Al2Cr3Ge (P-3m1), (01-12) surface
functional: DFT (r2SCAN)
γ_surf: 1.07 J m⁻²

gallium antimonate (GaSbO4) (P21212), no spin
functional: DFT (r2SCAN)
mean atomic volume: 10.6 Å³/atom

GaMn2Mg (I4/mmm), (112) surface
functional: DFT (r2SCAN)
γ_surf: 1.10 J m⁻²

AlTiSc2 (P3m1)
functional: DFT (r2SCAN)
theoretical density: 3.38 g/cc
ΔE vs. competing phases: 37 meV/atom
cohesive energy of the solid: 4.34 eV per atom
density of states at the Fermi level: 0.85 per eV per atom

aluminium oxyiodide (AlOI) (Pca21)
functional: r²SCAN+rVV10
theoretical density: 4.16 g/cc
ΔE vs. competing phases: 82 meV/atom
cohesive energy of the solid: 4.79 eV per atom

rhodium monoxide (RhO) (R-3m)
functional: DFT (r2SCAN)
formation energy per atom: -0.64 eV per atom
expt.: RhO (phase not stated): formation enthalpy = -90.3 kJ/mol, or -0.468 eV/atom (298 K)

calcium acetylide (CaC2) (P2), (10-1) surface
functional: DFT (r2SCAN)
γ_surf: 0.58 J m⁻²

SrTi3Au5 (C2/m)
functional: DFT (r2SCAN)
calculated energy gap: 0.00 eV